First-principles data

1. NaLa2S3 [Immm]: r2SCAN+rVV10 ΔHf -2.23 eV atom⁻¹
2. SrInF5 [C2/c]: DFT (r2SCAN) ΔHf -3.45 eV atom⁻¹
3. SrMg4Pd2 [P42/mnm]: DFT (r2SCAN) ΔHf -0.48 eV atom⁻¹
4. Cs3Be2PaO6 [P-3m1]: DFT (r2SCAN) ΔHf -2.69 eV atom⁻¹